Computed values

compound & symmetry & system & functional & remark & result \\
\hline
AgZr$_{4}$ & I4/mmm & neutral native Zr interstitial (Zr$_{\mathrm{i}}$), 25-atom supercell & r2SCAN+SOC & - & electronic density of states near the Fermi level (within about 0.4 eV) 0.997 states/eV per atom \\
AlCaSi & I4$_{1}$md & Si-site Ga (Ga$_{\mathrm{Si}}$), 1-in-10 replacement & r²SCAN & - & substitution energy 0.0 eV \\
cubic BP & - & (110)-oriented surface, d$_{slab}$ = 14.4 Å & LDA & - & E$_{vac}$ − E$_{CBM}$ 5.4 eV \\
Sn$_{2}$Al$_{3}$ZnCa$_{3}$ & P-62m & (10-10)-oriented surface, d$_{slab}$ = 12.6 Å & SCAN+rVV10 & - & electronic density of states near the Fermi level (within about 0.2 eV) 0.375 states/eV per atom \\
Cu$_{2}$MoTi$_{5}$ & I4/mmm & neutral Mo vacancy defect (Vac$_{\mathrm{Mo}}$), 32-atom supercell, referenced to the pure elements & PBEsol & - & E$_{form}$ 2.7 eV \\
WYN$_{3}$ & Pmc2$_{1}$ & (010)-oriented surface, d$_{slab}$ = 11.8 Å & r²SCAN & - & E$_{vac}$ − E$_{CBM}$ 3.5 eV \\
D03 GaFe$_{3}$ & - & Fe-site Au (Au$_{\mathrm{Fe}}$) (next to 4 Fe and 4 Ga), 1-in-24 replacement & rVV10 & doubtful: it includes the strain energy of another functional's geometry & substitution energy 0.6 eV \\
WBaN$_{3}$ & C2/m & N-site O (O$_{\mathrm{N}}$) (next to 1 N), 1-in-18 replacement & r²SCAN & - & length of lattice vector a 13.49 angstrom; b 3.881 angstrom; lattice parameter c 6.581 angstrom; mean distance between the dopant and the closest atom 1.427 angstrom; ΔV$_{atom}$/V$_{atom}$ -1.568 % \\
AlFe$_{5}$Mn$_{2}$ & I4/mmm & (100)-oriented surface, d$_{slab}$ = 3.9 Å & MACE-MPA-0 (machine-learned potential) & - & surface energy σ 2.1 J m⁻² \\
Sn$_{4}$Ir$_{4}$Sr$_{3}$ & I-42m & neutral Sn-on-Ir antisite (Sn$_{\mathrm{Ir}}$), 33-atom supercell & HSE06 & - & electronic density of states near the Fermi level (within about 0.4 eV) 0.249 states/eV per atom \\
SnCd$_{3}$Pb$_{4}$Se$_{8}$ & Pm & neutral Sn-on-Pb antisite (Sn$_{\mathrm{Pb}}$) (site 1 of 4), 32-atom supercell & PBEsol & - & computed energy separation between the highest filled and lowest empty states 0.000 eV \\
Ni2Ge & P63/mmc & Cr substituting for Ge, 1 in 12 & r2SCAN+rVV10 & - & electronic density of states near the Fermi level (within about 0.4 eV) 0.607 states/eV per atom; spin polarization P close to the Fermi level 6.00 %; total spin magnetic moment of the cell 4.191 μ_B; max. atomic spin moment m$_{s}$ 3.004 μ_B \\
RhLiS$_{2}$ & P-3m1 & (10-10)-oriented surface, d$_{slab}$ = 6.2 Å & r²SCAN & - & mean nearest-neighbour (NN) spacing 2.378 angstrom; film thickness t from the outermost nuclear positions 4.830 angstrom; shortest interatomic contact 2.319 angstrom \\
ZnHg$_{2}$Te$_{3}$ & P3m1 & (11-20)-oriented surface, d$_{slab}$ = 9.0 Å & PBEsol & - & surface energy σ 0.2 J m⁻² \\
Sc$_{3}$Te$_{4}$ & Pbam & - & MS0 & - & electronic density of states near the Fermi level (within about 0.4 eV) 0.348 states/eV per atom \\
beta-ZrSi & - & Si-site Ge (Ge$_{\mathrm{Si}}$), 1-in-12 replacement & HSE06 & - & electronic density of states near the Fermi level (within about 0.4 eV) 0.265 states/eV per atom \\